Simulation summary

tetragonal ordered Hf0.5Ti0.5O2 (I41md, tetragonal) by TM => energy of mixing from TiO2 and HfO2 in the P42/mnm structure 17.46 meV/atom